crystal & space group & lab value & functional & result \\
\hline
Ba$_{2}$SbH & #166 & - & r²SCAN+rVV10 & shear modulus μ 11 GPa; modulus of elasticity in tension 29 GPa \\
Fe$_{6}$Ga$_{2}$Al & #12 & - & DFT (r2SCAN) & formation energy per atom -0.12 eV atom⁻¹ \\
ζ-Fe2N-type V$_{2}$C & - & V2C (phase not stated): formation enthalpy -147.4 kJ/mol & DFT (r2SCAN) & formation energy per atom -0.56 eV atom⁻¹ \\
Li$_{2}$PbO$_{3}$(101) slab & #15 & - & DFT (r2SCAN) & surface energy σ 0.67 J/m² \\